Simulation summary

Within binary-encounter-Bethe (BEB) theory on Hartree-Fock orbitals with an ωB97M-V threshold, gaseous WCl2(OH) (name: dichloro(hydroxo)tungsten) (remark: not checked against measurements; Hartree-Fock's electronic state may differ from DFT's) is found to have a total EI cross section (10 eV) of 0.147 Å², a total EI cross section (12 eV) of 0.440 Å², a total EI cross section (15 eV) of 1.60 Å², a total EI cross section (20 eV) of 4.55 Å², a total EI cross section (30 eV) of 8.45 Å² and a total EI cross section (50 eV) of 11.6 Å².

gaseous WF4(OH) (name: tetrafluoro(hydroxo)tungsten) was studied in binary-encounter-Bethe (BEB) theory on Hartree-Fock orbitals with an ωB97M-V threshold (remark: not checked against measurements; Hartree-Fock's electronic state may differ from DFT's), where its total EI cross section (10 eV) equals 0.0268 Å², its total EI cross section (12 eV) equals 0.120 Å², its total EI cross section (15 eV) equals 0.248 Å², its total EI cross section (20 eV) equals 0.895 Å², its total EI cross section (30 eV) equals 3.56 Å² and its total EI cross section (50 eV) equals 6.58 Å².

gaseous GaMe3(CO) (name: carbonyltrimethylgallium) was studied in binary-encounter-Bethe (BEB) theory on Hartree-Fock orbitals with an ωB97M-V threshold (remark: not checked against measurements), where its total EI cross section (10 eV) equals 0.185 Å², its total EI cross section (12 eV) equals 0.791 Å², its total EI cross section (15 eV) equals 1.90 Å², its total EI cross section (20 eV) equals 5.12 Å², its total EI cross section (30 eV) equals 9.84 Å² and its total EI cross section (50 eV) equals 13.9 Å².

gaseous PhCF3 (name: trifluoromethylbenzene) was studied in binary-encounter-Bethe (BEB) theory on Hartree-Fock orbitals with an ωB97M-V threshold (remark: not checked against measurements), where its total EI cross section (10 eV) equals 0.0469 Å², its total EI cross section (12 eV) equals 0.642 Å², its total EI cross section (15 eV) equals 1.59 Å², its total EI cross section (20 eV) equals 3.93 Å², its total EI cross section (30 eV) equals 8.62 Å² and its total EI cross section (50 eV) equals 13.4 Å².

Within binary-encounter-Bethe (BEB) theory on Hartree-Fock orbitals with an ωB97M-V threshold, gaseous BMe(OH2) (name: aqua(methyl)boron) (remark: not checked against measurements) is found to have a total EI cross section (10 eV) of 0.114 Å², a total EI cross section (12 eV) of 0.470 Å², a total EI cross section (15 eV) of 1.06 Å², a total EI cross section (20 eV) of 2.55 Å², a total EI cross section (30 eV) of 4.91 Å² and a total EI cross section (50 eV) of 6.89 Å².

gaseous SeH(NEtMe) (name: (ethylmethylamido)hydridoselenium) was studied in binary-encounter-Bethe (BEB) theory on Hartree-Fock orbitals with an ωB97M-V threshold (remark: not checked against measurements), where its total EI cross section (10 eV) equals 0.277 Å², its total EI cross section (12 eV) equals 0.950 Å², its total EI cross section (15 eV) equals 2.40 Å², its total EI cross section (20 eV) equals 5.57 Å², its total EI cross section (30 eV) equals 10.2 Å² and its total EI cross section (50 eV) equals 13.9 Å².

gaseous SiH3(NiPr2) (name: (diisopropylamino)silane (DIPAS)) was studied in binary-encounter-Bethe (BEB) theory on Hartree-Fock orbitals with an ωB97M-V threshold (remark: not checked against measurements), where its total EI cross section (10 eV) equals 0.353 Å², its total EI cross section (12 eV) equals 0.703 Å², its total EI cross section (15 eV) equals 2.34 Å², its total EI cross section (20 eV) equals 7.15 Å², its total EI cross section (30 eV) equals 14.5 Å² and its total EI cross section (50 eV) equals 20.6 Å².

gaseous FeI(CO)2 (name: dicarbonyliodoiron) was studied in binary-encounter-Bethe (BEB) theory on Hartree-Fock orbitals with an ωB97M-V threshold (remark: not checked against measurements; Hartree-Fock's electronic state may differ from DFT's), where its total EI cross section (10 eV) equals 0.301 Å², its total EI cross section (12 eV) equals 1.50 Å², its total EI cross section (15 eV) equals 3.27 Å², its total EI cross section (20 eV) equals 5.64 Å², its total EI cross section (30 eV) equals 9.34 Å² and its total EI cross section (50 eV) equals 12.3 Å².

gaseous Y(tBu)Cl2 (name: (tert-butyl)dichloroyttrium) was studied in binary-encounter-Bethe (BEB) theory on Hartree-Fock orbitals with an ωB97M-V threshold (remark: not checked against measurements; Hartree-Fock's electronic state may differ from DFT's), where its total EI cross section (10 eV) equals 0.426 Å², its total EI cross section (12 eV) equals 0.846 Å², its total EI cross section (15 eV) equals 3.19 Å², its total EI cross section (20 eV) equals 8.05 Å², its total EI cross section (30 eV) equals 14.6 Å² and its total EI cross section (50 eV) equals 20.0 Å².

Within binary-encounter-Bethe (BEB) theory on Hartree-Fock orbitals with an ωB97M-V threshold, gaseous SiF2(NH3) (name: amminedifluorosilicon) (remark: not checked against measurements) is found to have a total EI cross section (10 eV) of 0.248 Å², a total EI cross section (12 eV) of 0.672 Å², a total EI cross section (15 eV) of 1.20 Å², a total EI cross section (20 eV) of 2.24 Å², a total EI cross section (30 eV) of 4.55 Å² and a total EI cross section (50 eV) of 6.71 Å².

Within binary-encounter-Bethe (BEB) theory on Hartree-Fock orbitals with an ωB97M-V threshold, gaseous Ir(CO)(PF3) (name: carbonyl(trifluorophosphine)iridium) (remark: not checked against measurements; Hartree-Fock's electronic state may differ from DFT's) is found to have a total EI cross section (10 eV) of 0.206 Å², a total EI cross section (12 eV) of 0.866 Å², a total EI cross section (15 eV) of 2.14 Å², a total EI cross section (20 eV) of 4.12 Å², a total EI cross section (30 eV) of 8.01 Å² and a total EI cross section (50 eV) of 11.8 Å².

Within binary-encounter-Bethe (BEB) theory on Hartree-Fock orbitals with an ωB97M-V threshold, gaseous Cr(OH)2 (name: dihydroxochromium) (remark: not checked against measurements; Hartree-Fock's electronic state may differ from DFT's) is found to have a total EI cross section (10 eV) of 0.0665 Å², a total EI cross section (12 eV) of 0.161 Å², a total EI cross section (15 eV) of 0.759 Å², a total EI cross section (20 eV) of 2.12 Å², a total EI cross section (30 eV) of 4.19 Å² and a total EI cross section (50 eV) of 6.14 Å².

Within binary-encounter-Bethe (BEB) theory on Hartree-Fock orbitals with an ωB97M-V threshold, gaseous InHBr (name: bromohydridoindium) (remark: not checked against measurements) is found to have a total EI cross section (10 eV) of 0.260 Å², a total EI cross section (12 eV) of 0.885 Å², a total EI cross section (15 eV) of 2.43 Å², a total EI cross section (20 eV) of 4.63 Å², a total EI cross section (30 eV) of 6.96 Å² and a total EI cross section (50 eV) of 8.63 Å².

Within binary-encounter-Bethe (BEB) theory on Hartree-Fock orbitals with an ωB97M-V threshold, gaseous AsH2Br (name: bromoarsine) (remark: not checked against measurements) is found to have a total EI cross section (10 eV) of 0.0101 Å², a total EI cross section (12 eV) of 0.508 Å², a total EI cross section (15 eV) of 1.94 Å², a total EI cross section (20 eV) of 4.29 Å², a total EI cross section (30 eV) of 6.99 Å² and a total EI cross section (50 eV) of 8.70 Å².

gaseous Ni(EtCp)H (name: (ethylcyclopentadienyl)hydridonickel) was studied in binary-encounter-Bethe (BEB) theory on Hartree-Fock orbitals with an ωB97M-V threshold (remark: not checked against measurements; its ionization threshold is unsure; Hartree-Fock's electronic state may differ from DFT's), where its total EI cross section (10 eV) equals 0.448 Å², its total EI cross section (12 eV) equals 1.33 Å², its total EI cross section (15 eV) equals 2.96 Å², its total EI cross section (20 eV) equals 6.65 Å², its total EI cross section (30 eV) equals 12.2 Å² and its total EI cross section (50 eV) equals 17.1 Å².

Within binary-encounter-Bethe (BEB) theory on Hartree-Fock orbitals with an ωB97M-V threshold, gaseous WH4 (name: tungsten tetrahydride) (remark: not checked against measurements; Hartree-Fock's electronic state may differ from DFT's) is found to have a total EI cross section (10 eV) of 0.147 Å², a total EI cross section (12 eV) of 0.429 Å², a total EI cross section (15 eV) of 1.54 Å², a total EI cross section (20 eV) of 3.57 Å², a total EI cross section (30 eV) of 5.87 Å² and a total EI cross section (50 eV) of 7.24 Å².